DFT results

According to rev-vdW-DF2, an isolated sheet of orthorhombic WMoSe₄ [Pmmn] (2 layers) has a valence band maximum below the vacuum level of 5.3 eV.

According to DFT (PBE), a (010)-oriented orthorhombic ScGaN₂ surface [Pmmn] (6.7 Å film) has a valence band maximum below the vacuum level of 4.2 eV.

At the DFT-LDA level, an isolated sheet of 12R-lead(II) iodide (2 layers) shows a valence band maximum below the vacuum level of 6.5 eV.

At the HSE06@PBE level, a (112̄0)-oriented trigonal YAgSe₂ surface [P3m1] (6.2 Å film) shows a valence band maximum below the vacuum level of 5.6 eV.

At the vdW-DF2 level, a (001)-oriented tetragonal lanthanum niobate surface (8.6 Å film) shows a valence band maximum below the vacuum level of 7.0 eV.

At the DFT-LDA level, a (100)-oriented orthorhombic HInO₂ surface [Pmn2₁] (4.9 Å film) shows a valence band maximum below the vacuum level of 6.3 eV.

At the rev-vdW-DF2 level, an isolated sheet of orthorhombic WMoO₆ [Amm2] (1 layer) (remark: doubtful) shows a valence band maximum below the vacuum level of 8.9 eV.

According to WC, a (001)-oriented monoclinic AgAsO₂ surface [C2] (6.3 Å film) has a valence band maximum below the vacuum level of 5.2 eV.

At the r2SCAN meta-GGA level, a (001)-oriented monoclinic GeSiO₄ surface [C2] (19.0 Å film) shows a valence band maximum below the vacuum level of 8.4 eV.

At the r2SCAN+rVV10 level, an isolated sheet of β-zirconium nitride chloride (1 layer) shows a valence band maximum below the vacuum level of 6.9 eV.

According to HSE06@PBE, an isolated sheet of HfSn₃Se₃S₅ has a valence band maximum below the vacuum level of 6.7 eV.

According to DFT (PBEsol), a (010)-oriented monoclinic AlIn₅As₆ surface [Cm] (12.7 Å film) has a valence band maximum below the vacuum level of 4.9 eV.

According to HSE06@PBE, a (110)-oriented surface of orthorhombic tridymite (silica) [C222₁] (4.4 Å film) has a valence band maximum below the vacuum level of 9.7 eV. Measurements on SiO2 (amorphous) find an ionisation energy of 9.4 eV.

At the DFT (PBE) level, a (112̄0)-oriented rhombohedral NaLaOSe surface [R3m] (6.0 Å film) shows a valence band maximum below the vacuum level of 4.3 eV.

At the SCAN level, a (001)-oriented alpha-PbO2-type germania surface [Pbcn] (9.6 Å film) shows a valence band maximum below the vacuum level of 8.0 eV.

According to DFT-LDA, a sheet of WSeTe [P-3m1] (2 layers) has a valence band maximum below the vacuum level of 4.3 eV.

According to r2SCAN meta-GGA, a (112̄0)-oriented trigonal Ga₂CO surface [P3m1] (6.7 Å film) has a valence band maximum below the vacuum level of 5.3 eV.

At the DFT (PBE) level, an isolated sheet of InGaSe₂ shows a valence band maximum below the vacuum level of 5.9 eV.

At the rev-vdW-DF2 level, the (11-20) surface of Cd3S2Se [P3m1] (6.4 Å film) shows a valence band maximum below the vacuum level of 6.0 eV.

According to DFT (PBE), a (112̄0)-oriented rhombohedral Si₂GeSn surface [R3m] (4.1 Å film, hydrogen-capped) has a valence band maximum below the vacuum level of 5.0 eV.

According to r2SCAN meta-GGA, a (100)-oriented θ-aluminum oxide surface (22.9 Å film) has a valence band maximum below the vacuum level of 7.1 eV.

At the r2SCAN meta-GGA level, a (001)-oriented rock-salt cesium iodide surface (15.6 Å film) shows a valence band maximum below the vacuum level of 5.7 eV. When CsI (Pm-3m) is measured, the ionisation energy is 6.45 eV (photoelectric threshold).

At the PBE+D3(BJ) level, the (11-20) surface of GaAlN2 [P3m1] (7.9 Å film) shows a valence band maximum below the vacuum level of 5.7 eV.

At the DFT (PBEsol) level, a (110)-oriented chalcopyrite copper indium telluride surface (6.5 Å film) shows a valence band maximum below the vacuum level of 4.6 eV.